Calculated properties

We ran PBEsol on W₃Al (Pm3̄n) and found that its N(E) within ~0.4 eV of EF is 0.390 states/eV per atom.
When L12 AlCu₃ (Pm3̄m) is calculated with PBEsol, the N(E) within ~0.4 eV of EF is 0.299 states/eV per atom.
When a neutral vacant magnesium site in Mg₃Pd₂Ag₃ (P6̄2m) (simulation box of 24 atoms) is calculated with PBEsol, the N(E) within ~0.4 eV of EF is 0.320 states/eV per atom.
When neutral nitrogen at an interstitial site in ordered W₀.₅Mo₄.₅Ge₃ (C2) (simulation box of 32 atoms) is calculated with r²SCAN, the N(E) within ~0.4 eV of EF is 0.662 states/eV per atom.
We ran HSE06 on sodium replacing strontium in SrHgSn (Cmc2₁) (1-in-8 replacement) and found that its N(E) within ~0.4 eV of EF is 0.147 states/eV per atom.
We ran HSE06 on a neutral platinum-on-magnesium antisite defect in Sr₂MgPt₄Ga₃ (P4̄m2) (simulation box of 40 atoms) and found that its N(E) within ~0.4 eV of EF is 0.359 states/eV per atom.
When a neutral selenium-on-copper antisite defect in CuMn₂Se₄ (Fd3̄m) (simulation box of 28 atoms) is calculated with r²SCAN, the N(E) within ~0.4 eV of EF is 0.349 states/eV per atom, the spin polarization near the Fermi level is 89.18 %, the M_tot per cell is 29 μ_B and the largest local magnetic moment (spin contribution) is 3.931 μ_B.
We ran LDA on HfWSi (Pnma) and found that its N(E) within ~0.4 eV of EF is 0.409 states/eV per atom.